Calculated properties

* gaseous ReF2, name: rhenium difluoride: binary-encounter-Bethe (BEB) theory on G0W0 levels//ωB97X-D3(BJ) (remark: not checked against measurements) maximum total electron-impact ionization cross section 7.98 Å², electron energy at the ionization cross section maximum 92 eV
* gaseous HBr, name: hydrogen bromide: binary-encounter-Bethe (BEB) theory on G0W0 levels//ωB97X-D3(BJ) (remark: this method missed its lab check) maximum total electron-impact ionization cross section 4.67 Å²
* gaseous AsH2(OSiMe3), name: (trimethylsiloxy)arsine: binary-encounter-Bethe (BEB) theory on Hartree-Fock orbitals with an ωB97M-V threshold (remark: this method missed its lab check) maximum total electron-impact ionization cross section 17.2 Å²
* gaseous HfPhCl3, name: trichloro(phenyl)hafnium: binary-encounter-Bethe (BEB) theory on G0W0 levels//ωB97X-D3(BJ) (remark: not checked against measurements) maximum total electron-impact ionization cross section 28.0 Å², electron energy at the ionization cross section maximum 70 eV